Relaxed structures from a DFT study of one Cs atom on free-standing graphene with a divacancy rebuilt as three pentagons and three heptagons

They can include metastable forms and reference structures, such as a clean host or a free molecule. Learned potentials proposed many of the starting structures, and made any amorphous part.

A slab (C70Cs), relaxed in r2SCAN+rVV10:
71
Lattice="14.7285 0 0 -7.3642 12.7552 0 0 0 14" pbc="T T F"
C 3.736 0.672 5.613
C 6.196 0.685 5.624
C 8.689 0.688 5.625
C 11.235 0.699 5.62
C 2.406 1.176 5.588
C 13.969 1.27 5.595
C 4.949 1.384 5.617
C 7.43 1.392 5.624
C 9.936 1.397 5.624
C 12.455 1.479 5.617
C 2.35 2.639 5.594
C -0.188 2.674 5.588
C 4.893 2.785 5.614
C 7.375 2.811 5.623
C 9.831 2.825 5.626
C 12.234 2.878 5.623
C 1.107 3.357 5.594
C 3.601 3.409 5.609
C 6.122 3.507 5.619
C 8.591 3.533 5.625
C -1.289 3.573 5.613
C 11.014 3.576 5.627
C 1.149 4.825 5.609
C 3.614 4.845 5.613
C 6.109 4.922 5.619
C -1.279 4.98 5.617
C 8.567 4.962 5.624
C 10.997 5.004 5.626
C -0.038 5.632 5.614
C 2.385 5.554 5.613
C 4.852 5.584 5.617
C -2.508 5.71 5.624
C 7.334 5.657 5.622
C 9.767 5.721 5.625
C 2.407 6.996 5.618
C 4.857 7.004 5.62
C -2.513 7.132 5.624
C -0.027 7.057 5.619
C 7.328 7.085 5.621
C 9.748 7.162 5.624
C 3.634 7.71 5.62
C 6.086 7.737 5.621
C -1.256 7.794 5.623
C 1.205 7.754 5.62
C -3.752 7.871 5.624
C 8.512 7.891 5.622
C 3.654 9.141 5.621
C 6.08 9.141 5.621
C -1.239 9.208 5.625
C 1.229 9.182 5.622
C -3.761 9.305 5.624
C 8.467 9.361 5.619
C 4.873 9.838 5.621
C -2.472 9.928 5.626
C 0.01 9.902 5.625
C 2.468 9.891 5.622
C 7.181 10.033 5.618
C -5.016 10.081 5.62
C 5.095 11.238 5.618
C -2.413 11.328 5.627
C 0.068 11.321 5.625
C 2.574 11.319 5.622
C 6.607 11.447 5.615
C -4.95 11.528 5.617
C -3.628 12.036 5.623
C -1.168 12.028 5.626
C 1.325 12.025 5.624
C 3.87 12.015 5.619
C -5.888 12.735 5.595
C 7.347 12.729 5.585
Cs 0.853 1.478 8.415

A slab (C70Cs), relaxed in r2SCAN+rVV10:
71
Lattice="14.7285 0 0 -7.3642 12.7552 0 0 0 14" pbc="T T F"
C -0.01 0.016 5.586
C 1.483 0.021 5.594
C 3.743 0.701 5.62
C 6.204 0.711 5.624
C 8.696 0.714 5.625
C 11.244 0.725 5.621
C 2.413 1.207 5.616
C -0.744 1.302 5.615
C 4.955 1.411 5.625
C 7.437 1.418 5.625
C 9.943 1.423 5.624
C 12.462 1.507 5.621
C -0.177 2.701 5.62
C 2.355 2.665 5.62
C 4.899 2.812 5.626
C 7.382 2.836 5.626
C 9.839 2.851 5.624
C 12.243 2.904 5.624
C 1.114 3.38 5.62
C 3.607 3.436 5.625
C 6.128 3.531 5.626
C -1.28 3.599 5.623
C 8.597 3.558 5.625
C 11.023 3.602 5.624
C 1.157 4.85 5.623
C 3.621 4.869 5.627
C 6.116 4.947 5.626
C -1.271 5.003 5.623
C 8.575 4.987 5.623
C 11.006 5.028 5.622
C 2.392 5.578 5.626
C 4.858 5.609 5.628
C -2.5 5.735 5.621
C -0.029 5.656 5.623
C 7.341 5.682 5.623
C 9.774 5.745 5.62
C 2.414 7.021 5.629
C 4.864 7.029 5.629
C -0.019 7.08 5.623
C 7.334 7.108 5.619
C -2.504 7.156 5.617
C 9.757 7.186 5.615
C 3.64 7.736 5.631
C -1.248 7.818 5.619
C 1.212 7.779 5.626
C 6.092 7.761 5.624
C -3.743 7.895 5.612
C 8.519 7.915 5.613
C -1.23 9.232 5.617
C 1.237 9.207 5.627
C 3.659 9.166 5.632
C 6.086 9.167 5.621
C -3.751 9.329 5.606
C 8.475 9.384 5.597
C 0.018 9.928 5.622
C 2.475 9.916 5.629
C 4.879 9.865 5.629
C -2.463 9.955 5.611
C -5.006 10.106 5.591
C 7.186 10.062 5.595
C 0.076 11.346 5.623
C 2.583 11.345 5.627
C 5.102 11.264 5.622
C -2.405 11.355 5.614
C 6.61 11.477 5.6
C -4.942 11.557 5.588
C 3.876 12.042 5.624
C -3.619 12.065 5.611
C -1.16 12.054 5.621
C 1.333 12.052 5.625
Cs -6.508 11.279 8.414

A slab (C70Cs), relaxed in r2SCAN+rVV10:
71
Lattice="14.7285 0 0 -7.3642 12.7552 0 0 0 14" pbc="T T F"
C 0.01 0.003 5.585
C 1.491 0.01 5.614
C 3.747 0.695 5.62
C 6.207 0.706 5.619
C 8.699 0.71 5.613
C 11.246 0.721 5.594
C 2.418 1.201 5.619
C -0.733 1.298 5.597
C 4.958 1.405 5.621
C 7.44 1.413 5.618
C 9.945 1.419 5.609
C 12.47 1.502 5.593
C -0.171 2.697 5.619
C 2.36 2.658 5.62
C 4.903 2.807 5.622
C 7.386 2.831 5.62
C 9.843 2.848 5.615
C 12.249 2.902 5.616
C 1.121 3.376 5.622
C 3.612 3.43 5.623
C 6.132 3.527 5.623
C -1.274 3.596 5.624
C 8.601 3.555 5.62
C 11.026 3.598 5.619
C 1.162 4.845 5.625
C 3.626 4.864 5.625
C 6.121 4.943 5.626
C -1.266 5 5.628
C 8.579 4.983 5.624
C 11.01 5.026 5.624
C 2.397 5.574 5.625
C 4.864 5.604 5.626
C -2.495 5.731 5.627
C -0.024 5.652 5.627
C 7.346 5.678 5.626
C 9.779 5.743 5.624
C 2.419 7.016 5.624
C 4.87 7.024 5.627
C -0.015 7.076 5.626
C 7.34 7.105 5.627
C -2.5 7.153 5.626
C 9.761 7.183 5.624
C 3.646 7.731 5.624
C -1.245 7.814 5.625
C 1.217 7.774 5.623
C 6.099 7.755 5.628
C -3.739 7.892 5.624
C 8.524 7.913 5.624
C -1.226 9.228 5.623
C 1.241 9.202 5.619
C 3.665 9.16 5.618
C 6.094 9.161 5.624
C -3.748 9.326 5.621
C 8.482 9.381 5.62
C -2.46 9.95 5.621
C 0.022 9.923 5.62
C 2.479 9.909 5.614
C 4.887 9.858 5.615
C -5.003 10.103 5.618
C 7.194 10.054 5.618
C 0.079 11.341 5.617
C 2.586 11.339 5.61
C 5.112 11.258 5.59
C -2.402 11.35 5.62
C -4.935 11.549 5.617
C 6.626 11.466 5.595
C -1.157 12.049 5.619
C 1.335 12.046 5.613
C 3.88 12.036 5.595
C -3.616 12.058 5.619
Cs 5.668 12.714 8.415
